First-principles data

intermetallic BaRhZn2 (R3m) by PET-MAD-S 1.6 (machine-learned potential) -> Voigt–Reuss–Hill shear modulus 20.93 GPa, E_VRH 55.59 GPa, elastic stiffness constant C11 114.1 GPa, elastic stiffness constant C12 54.38 GPa, elastic stiffness constant C13 23.24 GPa, elastic stiffness constant C33 75.96 GPa
KCu4P3 (R-3m) by PET-OMat-S (machine-learned potential) -> Voigt–Reuss–Hill shear modulus 26.64 GPa, E_VRH 70.00 GPa, elastic stiffness constant C11 107.8 GPa, elastic stiffness constant C12 62.38 GPa, elastic stiffness constant C13 30.62 GPa, elastic stiffness constant C33 105.7 GPa
calcium magnesium selenide Ca2MgSe3 (Immm) by PET-MAD-S 1.6 (machine-learned potential) -> Voigt–Reuss–Hill shear modulus 36.10 GPa, E_VRH 88.79 GPa, Poisson's ratio (Hill) 0.230, vL (polycrystal) 5.148 km s⁻¹, transverse acoustic velocity vT in polycrystalline form 3.050 km s⁻¹, Debye temperature ΘD from the average sound velocity 347.0 K
MnFe7 (Fm-3m) by SevenNet-l3i5 (machine-learned potential) -> Voigt–Reuss–Hill shear modulus 62.21 GPa, E_VRH 157.8 GPa, elastic stiffness constant C11 128.8 GPa, elastic stiffness constant C12 105.8 GPa, elastic stiffness constant C44 156.6 GPa, Poisson's ratio (Hill) 0.268
intermetallic TiIr2In (P4/mmm) by PET-OMat-S (machine-learned potential) -> Voigt–Reuss–Hill shear modulus 78.19 GPa, E_VRH 207.1 GPa, elastic stiffness constant C11 268.3 GPa, elastic stiffness constant C12 156.5 GPa, elastic stiffness constant C13 159.4 GPa, elastic stiffness constant C33 278.7 GPa
iron arsenide FeAs2 (Pnnm), 2 GPa by DFT-PBEsol -> Voigt–Reuss–Hill shear modulus 126.7 GPa, E_VRH 304.3 GPa, Poisson's ratio (Hill) 0.201, vL (polycrystal) 6.570 km s⁻¹, transverse acoustic velocity vT in polycrystalline form 4.021 km s⁻¹
KSnSb (R3m) by PET-OMat-S+D3(BJ) (machine-learned potential) -> Voigt–Reuss–Hill shear modulus 14.97 GPa, E_VRH 36.93 GPa, elastic stiffness constant C11 47.85 GPa, elastic stiffness constant C12 15.90 GPa, elastic stiffness constant C13 10.91 GPa, elastic stiffness constant C33 38.58 GPa
ordered SnSi1.5Ge0.5C2 (P3m1) by PET-MAD-S 1.6 (machine-learned potential) -> Voigt–Reuss–Hill shear modulus 91.98 GPa, E_VRH 226.8 GPa, elastic stiffness constant C11 253.5 GPa, elastic stiffness constant C12 81.71 GPa, elastic stiffness constant C13 66.94 GPa, elastic stiffness constant C33 343.6 GPa
half-Heusler TiIrSb by DFT-r2SCAN -> Voigt–Reuss–Hill shear modulus 71.74 GPa, E_VRH 189.1 GPa, elastic stiffness constant C11 259.3 GPa, elastic stiffness constant C12 129.6 GPa, elastic stiffness constant C44 76.73 GPa, maximum zone-centre phonon frequency ω_max of the modelled cell 285.4 cm⁻¹
ordered P2Se0.5S0.5 (P-1) by PET-MAD-S 1.6+D3(BJ) (machine-learned potential) -> Voigt–Reuss–Hill shear modulus 26.91 GPa, E_VRH 61.75 GPa, maximum zone-centre phonon frequency ω_max of the modelled cell 445.5 cm⁻¹, ΔH_mix relative to P2Se (P21/m) and P2S (P21/m) -1.097 meV per atom, Poisson's ratio (Hill) 0.147
BaPd2Ag4 (I4/mmm) by PET-OMAD-S (machine-learned potential) -> Voigt–Reuss–Hill shear modulus 26.80 GPa, E_VRH 73.37 GPa, elastic stiffness constant C11 119.1 GPa, elastic stiffness constant C12 102.4 GPa, elastic stiffness constant C13 58.62 GPa, elastic stiffness constant C33 161.6 GPa
ScAl4Sb3P2 (P1) by PET-OMat-S (machine-learned potential) -> Voigt–Reuss–Hill shear modulus 21.49 GPa, E_VRH 57.08 GPa, maximum zone-centre phonon frequency ω_max of the modelled cell 389.2 cm⁻¹, ΔH_mix relative to ScAl4P5 (I-4) and ScAl4Sb5 (I-4) 29.00 meV per atom, Poisson's ratio (Hill) 0.328, vL (polycrystal) 4.853 km s⁻¹
cesium silver chloride Cs3Ag2Cl (P4/mmm) by rev-vdW-DF2 -> Voigt–Reuss–Hill shear modulus 7.90 GPa, E_VRH 19.27 GPa, elastic stiffness constant C11 20.42 GPa, elastic stiffness constant C12 5.89 GPa, elastic stiffness constant C13 6.67 GPa
silver aluminum telluride AgAlTe2 (P-4m2) by PET-OMAD-S (machine-learned potential) -> Voigt–Reuss–Hill shear modulus 16.33 GPa, E_VRH 44.03 GPa, elastic stiffness constant C11 74.50 GPa, elastic stiffness constant C12 26.75 GPa, elastic stiffness constant C13 42.37 GPa, elastic stiffness constant C33 63.87 GPa
intermetallic NaSrCdBi (F-43m) by SevenNet-0 (machine-learned potential) -> Voigt–Reuss–Hill shear modulus 3.67 GPa, E_VRH 10.49 GPa, elastic stiffness constant C11 26.66 GPa, elastic stiffness constant C12 23.60 GPa, elastic stiffness constant C44 6.50 GPa, Poisson's ratio (Hill) 0.429
zircon-type BTaO4 by DFT-r2SCAN -> Voigt–Reuss–Hill shear modulus 171.2 GPa, E_VRH 431.3 GPa, elastic stiffness constant C11 602.1 GPa, elastic stiffness constant C12 43.48 GPa, elastic stiffness constant C13 193.6 GPa